MgCuP (P-62m), (10-10) surface, 16.3 Å film
functional: PBEsol
γ_surf: 1.18 J/m2